Calculated properties

Task: estimate the r²SCAN+D3(BJ) result for the (110) surface of YSc2Pd3 (P4/mmm) (9.4 Å film).
Answer: electron work function 3.37 eV

Task: estimate the HSE result for a (010)-oriented surface of LaRh6In5 (No. 65) (d_slab = 6.8 Å).
Answer: electron work function 4.37 eV